Calculated properties

An O atom (of a hydroxyl; neighbours Ga at 1.87 Å (which has 4 O), Zn at 2.01 Å (4 O); H at 0.969 Å; 0.97 Å from the defect) at interstitial H (charge -1; as a hydroxyl; nearest metals Ga at 2.4 Å, Zn at 2.5 Å, Zn at 2.9 Å, Zn at 2.9 Å and Ga at 3.1 Å) in InGaZnO4 (amorphous, quench rate = 3 K/ps) was studied in LAK ΔSCF on r2SCAN geometries (remark: a learned potential made the glass; metals trap two of the electrons, and in HSE06 such forms are almost never as stable as charge +1; without the cell's charged background, about 0.2 eV higher per unit of positive charge), where its oxygen 1s core-level binding energy minus its mean value in the film without defects equals 1.92 eV.